## wurtzite AlN (space group P63mc), Cl on N's site, net spin 1 μB at charge +1 and 0 μB at charge 0, in a metastable form at charge 0
HISS + one-dimensional multiphonon theory with HSE06 coupling results
remark: near or past the s-wave limit, so it only shows fast capture; such values missed their lab check badly, and real capture can be far faster
electron capture cross section by direct multiphonon emission at room temperature for the defect in charge state +1: 8.9e-13 cm²

## single adatom of Al at a step of type A (square microfacet) on Ir(111)
DFT-PBEsol results
remark: the same calculation in r2SCAN+rVV10 missed its lab check on barriers
upper-terrace surface diffusion activation energy, hop mechanism: 0.239 eV
activation energy for adatom hopping along the foot of the step: 0.830 eV
E_a for step descent by hopping (initial state at the upper step edge): 0.215 eV
additional step-edge barrier for hopping down, taken as descent saddle energy minus terrace saddle energy: 0.003 eV
energy barrier for an adatom at the upper step edge to descend by exchange with a step-edge atom: 0.694 eV
Schwoebel barrier for exchange at the step edge (descent saddle less terrace saddle): 0.483 eV

## thermally activated ALD of MoSi2 on the silicon-terminated (10-11) plane of its hexagonal form, dosing MoCl5 and then SiH3CH3, doses: 10 Pa for 2 s then 100 Pa for 10 s, with 5 s purges
a mean-field microkinetic model on RPBE//rev-vdW-DF2 (worse than guessing on published processes) results
remark: this model missed its lab check; some by-products' volatility is assumed; saturation is unsure, as dense layers rebuild the surface; no growth of MoSi2; that may be false, as this functional puts deposition too far uphill
net Mo GPC at 100 °C: -0.018 atoms/nm²
net Si GPC at 100 °C: -0.036 atoms/nm²
net Mo GPC at 200 °C: -0.028 atoms/nm²
net Si GPC at 200 °C: -0.057 atoms/nm²

## single molybdenum adatom on Cu(111) whose surface layer is a quarter Cr
transition-state theory on PBEsol results
remark: not checked against measurements; the search for paths was incomplete; a saddle lies slightly off the traced path; a lower route may have been missed; functionals disagree on its spin; the added element's arrangement is assumed
surface-diffusion hop rate per path, lowest-barrier direction, 25 °C: 4.2e-11 s⁻¹
surface-diffusion hop rate per path, lowest-barrier direction, 100 °C: 1.5e-06 s⁻¹
surface-diffusion hop rate per path, lowest-barrier direction, 250 °C: 0.25 s⁻¹
surface-diffusion hop rate per path, lowest-barrier direction, 400 °C: 190 s⁻¹

## monoclinic ZrO2 (space group P21/c), Si on Zr's site next to Ti on Zr's site, charge +1, spin 1/2, about C1 symmetry, nucleus: Zr with 7 O at 2.04 to 2.28 Å, 2.18 Å from the atom with the most spin
PBEsol on HSE06 geometries results
remark: a lower, rearranged state exists; the isotropic part is numerically unsure by about 3 MHz; the isotropic part lacks core polarization
a_iso(⁹¹Zr): 5.73 MHz

## Ti on Si's site with added H near the interface of nitrided SiO2 on the polar faces of 4H-SiC, 3.1 Å into the 4H-SiC from interface 1, the Si face, (0001), of 4H-SiC against nitrided SiO2
HISS results
remark: one site in one model; its depth differs with its charge; not checked against measurements
passivation energy (negative if exothermic) relative to molecular H2, for E_F at the 4H-SiC mid-gap: 0.30 eV

## m-hafnium(IV) oxide, vanadium on the hafnium site, charge 0, spin 1/2, about C1 symmetry, nucleus: Hf with 7 O at 2.03 to 2.26 Å, 3.19 Å from the atom with the most spin
DFT-HSE06 results
remark: hardly checked against measurements for such a metal; the isotropic part lacks core polarization
¹⁷⁷Hf principal hyperfine coupling constant (smallest in magnitude): 8.13 MHz
¹⁷⁷Hf principal hyperfine coupling constant (middle by magnitude): 8.63 MHz
¹⁷⁷Hf A-tensor eigenvalue of largest magnitude: 9.60 MHz

## orthorhombic antipolar ZrO2 (space group No. 61, Pbca) containing barium on 6.25% of its cation sites and charge-balancing oxygen vacancies on 3.12% of its O sites, 0% biaxial strain relative to the polar phase's (001) plane, lowest-energy orientation for this phase, one Zr30Ba2O62 SQS cell
r²SCAN+rVV10 results
remark: not checked against measurements
shortest lattice parameter of the pseudocubic cell: 5.056 Å
second-longest pseudocubic lattice parameter: 5.141 Å
long-axis lattice parameter of the pseudocubic cell: 5.315 Å

## rutile SnO2 (space group P42/mnm), Al on Sn's site next to Ga on Sn's site, charge -1, spin 1/2, about Cs symmetry, nucleus: Al with 6 O at 1.87 to 2.09 Å, part of the defect, 2.09 Å from the atom with the most spin
r²SCAN on HSE06 geometries results
remark: the isotropic part lacks core polarization
a_iso(²⁷Al): -14.0 MHz
²⁷Al anisotropic hyperfine constant b (A∥ = a + 2b): 0.74 MHz

## 3C-SiC (space group F-43m), C on Si's site next to N on C's site, 3C polytype, charge 0, spin 1/2, about C3v symmetry, nucleus: Si with 4 C at 1.87 to 1.94 Å, 3.05 Å from the atom with the most spin, mean of 6 alike
DFT-HSE06 results
remark: the isotropic part lacks core polarization
²⁹Si A-tensor principal component of least magnitude: -10.2 MHz
²⁹Si principal hyperfine coupling constant (intermediate in magnitude): -10.9 MHz
²⁹Si principal hyperfine coupling constant of largest magnitude: -16.6 MHz

## zirconium boride (space group P6/mmm), vacancy-mediated osmium diffusion, substituting for Zr, as a complex with a vacant Zr site
optB86b-vdW on r²SCAN geometries results
remark: not checked against measurements; activation energies built on it missed their lab check
migration energy in the (001) plane: 5.24 eV
E_m (3D), upper bound: 7.74 eV
maximum saddle-point energy of the dopant-moving jumps, with the lowest dopant–vacancy pair as zero: 4.55 eV

## bixbyite Y2O3(111) with a bridging hydroxyl coverage of 3.1 OH/nm², reaction O-H* + O-Y(C5H5)2* → (O)2Y(C5H5)* + CpH (later ligand exchange; following O-H* + YCp3 → O-Y(C5H5)2* + CpH; the grafted Y is bonded to one O and one OH of the surface), periodic surface cell, 1.94 nm²
r²SCAN+rVV10 results
change in activation barrier due to zero-point energy: -0.08 eV
difference in zero-point energy between the separated products and the reactant state (products minus reactant): -0.04 eV